Compound	Space group	Case	measured	Theory	Surface energy [J/m²]
AuPd	R$\bar{3}$m	(10$\bar{1}$0)-oriented surface, 6.5 Å film	-	SevenNet-0 (machine-learned potential)	1.15
Al$_{2}$PAs	R3m	(11$\bar{2}$0)-oriented surface, 7.9 Å film	-	PET-OMAD-S+D3(BJ) (machine-learned potential)	1.15
Co$_{2}$VTiSi$_{2}$	Pmn2$_{1}$	(100)-oriented surface, 5.4 Å film	-	PET-MAD-S 1.6 (machine-learned potential)	2.91
keatite (silicon dioxide)	-	(001)-oriented surface, 4.6 Å film	SiO2 (amorphous): mean surface energy 0.27 J/m² (surface enthalpy)	GGA-PBEsol	1.39